{"compound": "substitutional tin (Sn_In) near the interface in an amorphous HfO₂-on-In₂O₃ stack, both layers amorphous", "system": "3.0 Å into the amorphous In2O3 from interface 1", "method": "r2SCAN", "remark": "one site in one model; the glass itself may hold the carrier; includes a wider rearrangement of the stack; the same calculation in HSE06 missed its lab check", "(+3/+1) charge transition level above the VBM of amorphous In₂O₃ [eV]": 0.38}